hybrid DFT (HSE06) predicts that a (100)-oriented surface of SrRuIrSi₂ [I4̄m2, No. 119] (8.3 Å thick layer) (remark: doubtful: it includes the strain energy of another functional's geometry) has a surface energy of 1.92 J/m2.